Simulation summary

crystal; space group; case; theory; remark; result
TaRuRhCo; Pmmm; at 7.5 GPa; PBEsol; -; "N(E) within ~0.2 eV of EF 0.921 states/eV per atom; avg. Fermi velocity vF 3.788 10⁵ m/s"
In4AlN2As3; R3m; -; r²SCAN+D3(BJ); -; N(E) within ~0.2 eV of EF 0.132 states/eV per atom
CdIn2SnO6; P-6m2; -; revPBE; -; N(E) within ~0.2 eV of EF 0.096 states/eV per atom
LiScFe2O4; P4/mmm; -; PBE; -; "N(E) within ~0.2 eV of EF 0.454 states/eV per atom; degree of spin polarisation around EF -58.79 %; maximum local spin moment 2.617 Bohr magnetons"
WMo; Cmmm; +4.5% biaxial strain in the (010) plane; PBE; -; "N(E) within ~0.2 eV of EF 0.575 states/eV per atom; avg. Fermi velocity vF 7.321 10⁵ m/s; ΔE vs. the undeformed cell 83.64 meV atom⁻¹; average in-plane normal stress (+ tensile, − compressive) 17.43 GPa"
GeSi4C4Sn; Imm2; -; LDA; -; N(E) within ~0.2 eV of EF 0.095 states/eV per atom
Ba2TaZrO6; P4/mmm; at 2.5 GPa; PBEsol; -; N(E) within ~0.2 eV of EF 0.183 states/eV per atom
TaNb2WRu2; P4mm; +1.5% biaxial strain in the (110) plane; rev-vdW-DF2; -; N(E) within ~0.2 eV of EF 0.883 states/eV per atom
ZrSnSe2Te2; -; nanosheet, +1.2% uniaxial strain along a shortest lattice vector; PBEsol; doubtful; "N(E) within ~0.2 eV of EF 0.305 states/eV per atom; ΔE vs. the undeformed cell 0.852 meV atom⁻¹"
WC-type molybdenum monocarbide; -; -; PBEsol; -; "N(E) within ~0.2 eV of EF 0.214 states/eV per atom; avg. Fermi velocity vF 5.632 10⁵ m/s"
Li2Zn; P6/mmm; -; PBEsol; -; N(E) within ~0.2 eV of EF 0.438 states/eV per atom
Ge4PbC3; P3m1; -; PBEsol; -; N(E) within ~0.2 eV of EF 0.222 states/eV per atom
Fe2Ni; Cmme; -; rSCAN; -; "N(E) within ~0.2 eV of EF 0.744 states/eV per atom; degree of spin polarisation around EF -61.29 %; maximum local spin moment 2.766 Bohr magnetons"
Si5C3Ge2; R3m; -; rSCAN; -; N(E) within ~0.2 eV of EF 0.211 states/eV per atom
Sr2NbSnO6; C2/m; -; PBE; -; N(E) within ~0.2 eV of EF 0.187 states/eV per atom
CuGaO2 (copper gallium oxide); R3m; +2.25% uniaxial strain along [11-20]; PBEsol+D3; -; N(E) within ~0.2 eV of EF 0.339 states/eV per atom